First-principles data

crystal  space group  case  theory  excess relaxation volume of the pair over the two separated defects combined [Å3]  maximum displacement d_max of the host atoms [angstrom]  QTAIM atomic charge q(F) [e]  shortest fluorine-molybdenum distance [angstrom]  distance of the fluorine atom from its nominal lattice position [angstrom]
Mo  Im-3m  F-F pair (F off-centre on a vacant Mo site), 108-site supercell, 2.20 Å apart, on lattice sites 2.73 Å apart, sharing no host neighbours, each F beside 3 Mo  DFT-r2SCAN  1.0  0.11  -0.76  2.13  1.13